DFT results

FeZrP3O12 (Pna21) was studied in r²SCAN+U, where its electron mass (along a) equals 21 m_e.
Tm2SmNa3O6 (C2/m) was studied in DFT (r2SCAN), where its electron mass (at 7° from a) equals 0.42 m_e, its electron mass (along b) equals 0.43 m_e and its electron mass (at 7° from the normal to the ab plane) equals 0.46 m_e.
Within r²SCAN+U+rVV10, V5MnCl12 (C2/m) is found to have an electron mass (along a) of 2.7 m_e and an electron mass (along b) of 5.3 m_e.
Zn3Ga2Se6O18 (P21/c) was studied in DFT (r2SCAN), where its electron mass (at 7° from c) equals 3.5 m_e, its electron mass (along b) equals 8.7 m_e and its electron mass (at 7° from the normal to the bc plane) equals 10 m_e.
RhFeNa2O4 (P2/m) was studied in r²SCAN+U, where its electron mass (along b) equals 0.80 m_e and its electron mass (along a) equals 5.7 m_e.
γ-triphosphorus pentanitride (Imm2) was studied in DFT (r2SCAN), where its electron mass (along b) equals 0.85 m_e, its electron mass (along a) equals 0.87 m_e and its electron mass (along c) equals 1.6 m_e.
Within r²SCAN+U, MoAl2Ba3O8 (P-3m1) is found to have an electron mass (in the ab plane) of 3.4 m_e.
MoBi14O24 (I4/m) was studied in DFT (r2SCAN), where its electron mass (in the ab plane) equals 0.89 m_e and its electron mass (along c) equals 0.64 m_e.
Within r²SCAN+rVV10, SrAgRb2Cl5 (Cmc21) is found to have an electron mass (along a) of 0.40 m_e, an electron mass (along c) of 0.47 m_e and an electron mass (along b) of 0.57 m_e.
Within r²SCAN+U, Mn2AsPO7 (Cm) is found to have an electron mass (at 17° from a) of 0.45 m_e, an electron mass (at 17° from the normal to the ab plane) of 0.50 m_e and an electron mass (along b) of 0.52 m_e.
Within DFT (r2SCAN), IrRh2Rb3Se6 (C2/m) is found to have an electron mass (along a) of 0.31 m_e, an electron mass (along b) of 0.33 m_e and an electron mass (normal to the ab plane) of 0.60 m_e.
Within DFT (r2SCAN), La2SbS5Br (Pnma) is found to have an electron mass (along b) of 0.092 m_e, an electron mass (along a) of 4.6 m_e and an electron mass (along c) of 32 m_e.
tetragonal LiMnO2 (I41/amd) was studied in r²SCAN+U, where its electron mass (in the ab plane) equals 2.0 m_e and its electron mass (along c) equals 10 m_e.
Within DFT (r2SCAN), CeSrK2O4 (P2/m) is found to have an electron mass (along b) of 13 m_e.
Within DFT (r2SCAN), orthorhombic perovskite GaYO3 is found to have an electron mass (along a) of 0.42 m_e, an electron mass (along c) of 0.50 m_e and an electron mass (along b) of 0.53 m_e.
BiScBr6 (C2) was studied in r²SCAN+rVV10, where its electron mass (at 11° from [10−1]) equals 9.6 m_e, its electron mass (at 13° from [101]) equals 12 m_e and its electron mass (along b) equals 22 m_e.
Within DFT (r2SCAN), CdRhKH6 (P312) is found to have an electron mass (in the ab plane) of 0.89 m_e and an electron mass (along c) of 0.86 m_e.
C16H28O2S2Si4 (P-1) was studied in r²SCAN+rVV10, where its electron mass (at 3° from b) equals 7.3 m_e and its electron mass (at 24° from the normal to the bc plane) equals 44 m_e.
VTlSbI6 (P312) was studied in r²SCAN+U+rVV10, where its electron mass (in the ab plane) equals 0.93 m_e and its electron mass (along c) equals 0.59 m_e.
Within r²SCAN+U, CoTlSbF6 (P3) is found to have an electron mass (in the ab plane) of 37 m_e and an electron mass (along c) of 30 m_e.
OsK2Cl4F2 (I4/mmm) was studied in r²SCAN+rVV10, where its electron mass (in the ab plane) equals 30 m_e and its electron mass (along c) equals 34 m_e.
Within DFT (r2SCAN), BaZrNb2O8 (P-3m1) is found to have an electron mass (in the ab plane) of 0.89 m_e and an electron mass (along c) of 2.9 m_e.
Cu3BaF9 (Amm2) was studied in DFT (r2SCAN), where its electron mass (along a) equals 2.6 m_e, its electron mass (along b) equals 9.2 m_e and its electron mass (along c) equals 13 m_e.
PaOBr (R-3m) was studied in r²SCAN+rVV10, where its electron mass (in the ab plane) equals 2.4 m_e.